Simulation summary

Task: estimate the rev-vdW-DF2 result for SiCl adsorbed on Co/Si-terminated CoSi(100) precovered with 10.2 O per nm² (1.17 nm² cell) (remark: the surface itself rearranges; the layer rearranges into a lower form than its reference; an adsorbed state may be short-lived; may include a further rebuilding of the surface).
Answer: shortest bond between an Si atom of the adsorbate and an Si atom of the surface 2.68 Å

Q: What does rev-vdW-DF2 give for SiH3SiH2SiH2* on Mo3Si(110) (Si-terminated) with 8.9 Cl per nm² pre-adsorbed (1.35 nm² cell) (remark: the surface itself rearranges; the layer rearranges into a higher form than its reference, and a lower one may exist; an adsorbed state may be short-lived)?
A: The shortest bond between an Si atom of the adsorbate and an Si atom of the surface is 2.33 Å, the smallest bond length between Si of the adsorbate and Mo of the surface is 2.60 Å, the smallest bond length between H of the adsorbate and Mo of the surface is 1.80 Å, the length of the longest Si-H bond within the adsorbed species is 1.69 Å and the d_max(Si-Si) within the adsorbate is 2.36 Å.

Q: What does rev-vdW-DF2 give for SiH3(ads) on C54-TiSi2(111) (Si-term., 5.9 I/nm² preadsorbed) (1.36 nm² cell) (remark: the surface itself rearranges; the layer has a lower arrangement that the search missed)?
A: The shortest bond between an Si atom of the adsorbate and an Si atom of the surface is 2.40 Å, the smallest bond length between Si of the adsorbate and Ti of the surface is 2.58 Å, the smallest bond length between H of the adsorbate and Ti of the surface is 1.81 Å and the length of the longest Si-H bond within the adsorbed species is 1.69 Å.

Q: What does rev-vdW-DF2 give for SiH3 adsorbed on Ni/Si-terminated NiSi(111) precovered with 1.9 Me-amd per nm² (1.54 nm² cell, Me-amd: N,N'-dimethylacetamidinate) (remark: the layer rearranges into a higher form than its reference, and a lower one may exist; the search may have missed a lower arrangement of the layer)?
A: The shortest bond between an Si atom of the adsorbate and an Si atom of the surface is 2.35 Å and the length of the longest Si-H bond within the adsorbed species is 1.51 Å.

Task: estimate the rev-vdW-DF2 result for SiH3SiH2* on NbSi2(10-12) (Si-terminated) with 5.2 I per nm² pre-adsorbed (1.53 nm² cell) (remark: the layer rearranges into a higher form than its reference, and a lower one may exist).
Answer: shortest bond between an Si atom of the adsorbate and an Si atom of the surface 2.31 Å, smallest bond length between Si of the adsorbate and Nb of the surface 2.94 Å, smallest bond length between H of the adsorbate and Nb of the surface 2.05 Å, length of the longest Si-H bond within the adsorbed species 1.60 Å and Si–Si bond length in the adsorbate 2.36 Å

Q: What does rev-vdW-DF2 give for SiF2 adsorbed on Si-terminated ZrSi2(021) (axes c < a < b)?
A: The shortest bond between an Si atom of the adsorbate and an Si atom of the surface is 2.40 Å, the smallest bond length between Si of the adsorbate and Zr of the surface is 3.34 Å and the internal F-Si bond length of the adsorbate is 1.62 Å.

Task: estimate the rev-vdW-DF2 result for SiF on Si-terminated tetragonal WSi2(112) with 12.1 preadsorbed O atoms per nm² (1.24 nm² cell) (remark: the surface itself rearranges; the layer rearranges into a higher form than its reference, and a lower one may exist; an adsorbed state may be short-lived; may include a further rebuilding of the surface).
Answer: shortest bond between an Si atom of the adsorbate and an Si atom of the surface 2.36 Å, smallest bond length between Si of the adsorbate and W of the surface 2.56 Å and internal F-Si bond length of the adsorbate 1.62 Å